Q: What does RPBE give for NaLiTaNbO6 (space group R3) (remark: doubtful: it includes the strain energy of another functional's geometry)?
A: The mixing energy relative to Li2TaNbO6 and Na2TaNbO6 in the R3 structure is 16.39 meV atom⁻¹.